Simulation summary

| crystal | system | method | remark | X-ray absorption cross-section σ at O K-edge peak 1 of 3 [Mb] | X-ray absorption cross-section σ at the 2nd of 3 O K-edge peaks [Mb] | O K-edge XAS peak height (absolute cross section, 3rd of 3 peaks) [Mb] |
|---|---|---|---|---|---|---|
| amorphous InGaZnO4 | O atom (neighbours Ga at 1.91 Å (which has 3 O), Zn at 2.02 Å (4 O), Zn at 2.07 Å (4 O), Zn at 2.08 Å (4 O); 2.74 Å from the defect) at an O vacancy (charge 0; the missing O was bonded to 2 Ga and 1 Zn; nearest metals Ga at 1.4 Å, Ga at 1.5 Å, Zn at 2.8 Å, In at 2.9 Å and In at 3.4 Å), 1 eV broadening, energy scale calibrated to ZnO's measured peak | LAK with a full core hole on r²SCAN geometries | not checked against measurements; a learned potential made the glass; includes a lasting rearrangement of the glass | 0.97 | 1.11 | 0.38 |